DFT results

Ag6Cu44KCs2 (space group P-3, no. 147)
functional: r²SCAN
energy of formation: 0.04 eV per atom

Rb3Bi2P3O12 (space group C2/c, no. 15)
functional: r²SCAN
energy of formation: -2.23 eV per atom

VNb10CrAsTe15 (space group Pm, no. 6)
functional: r²SCAN
energy of formation: -0.51 eV per atom

Sn6Co3NiTe6 (space group R-3, no. 148)
functional: r²SCAN
energy of formation: -0.21 eV per atom

In15CdO24 (space group R-3, no. 148)
functional: r²SCAN
energy of formation: -1.77 eV per atom

La2Y2O5Se (space group P-3m1)
functional: r²SCAN
energy of formation: -3.55 eV per atom

VOF3 (space group Cmc21)
functional: r²SCAN+rVV10
energy of formation: -2.88 eV per atom

ZnCo2B2 (space group Cmmm, no. 65)
functional: r²SCAN
energy of formation: -0.15 eV per atom

Nb9Rb4O16 (space group Fmm2, no. 42)
functional: r²SCAN
energy of formation: -2.48 eV per atom

CsHf2As3 (space group P-3m1)
functional: r²SCAN+rVV10
energy of formation: -1.00 eV per atom

Zr2GeSiSbTe (space group Pmm2)
functional: r²SCAN
energy of formation: -0.73 eV per atom

CaNi4Sb2 (space group I4/mcm)
functional: r²SCAN
energy of formation: -0.38 eV per atom

AlCsAs2SeS4 (space group P1, no. 1)
functional: r²SCAN
energy of formation: -0.76 eV per atom

NiTi13Sn2O32 (space group Immm)
functional: r²SCAN+U
energy of formation: -2.93 eV per atom

MoTeO6 (space group P2/c, no. 13)
functional: r²SCAN+U
energy of formation: -1.46 eV per atom

SnAl2CdAs4 (space group I-42m, no. 121)
functional: r²SCAN+rVV10
energy of formation: -0.38 eV per atom

AlIn3O6 (space group Pnma, no. 62)
functional: HSE
energy of formation: -1.95 eV per atom

Pt2Zr5N4 (space group P-3m1)
functional: r²SCAN
energy of formation: -1.56 eV per atom

MoRbS2 (space group P21/m, no. 11)
functional: r²SCANh
energy of formation: -1.04 eV per atom

Al2Co3O6 (space group C2/m, no. 12)
functional: r²SCAN+U
energy of formation: -2.13 eV per atom

AuCu3S2 (space group R-3m, no. 166)
functional: HSE
energy of formation: -0.25 eV per atom

GaB4As5 (space group C2, no. 5)
functional: r²SCAN+rVV10
energy of formation: -0.09 eV per atom

ThAg2Ba2Te5 (space group C2/m, no. 12)
functional: r²SCAN+rVV10
energy of formation: -1.33 eV per atom

BiOTe2 (space group C2, no. 5)
functional: r²SCAN
energy of formation: -0.53 eV per atom

GaAu2Pt4Ni26Ge30B (space group Pm, no. 6)
functional: r²SCAN
energy of formation: -0.24 eV per atom

NaSrLaWReO8(AsO4) (space group I-4)
functional: HSE
energy of formation: -2.29 eV per atom

tetragonal zircon VBiO4
functional: HSE
energy of formation: -1.97 eV per atom

YNiZn11 (space group C2/m)
functional: r²SCAN
energy of formation: -0.25 eV per atom

MgLaSi (space group Pnma, no. 62)
functional: r²SCAN
energy of formation: -0.57 eV per atom

Ta3TiLiN5 (space group Cmcm, no. 63)
functional: r²SCAN
energy of formation: -1.51 eV per atom

cubic RuTe2
functional: r²SCAN+rVV10
energy of formation: -0.41 eV per atom
lab value: formation enthalpy -179 kJ/mol (pyrite type, 298 K)

AlCsTeS (space group Cc, no. 9)
functional: r²SCAN+rVV10
energy of formation: -1.26 eV per atom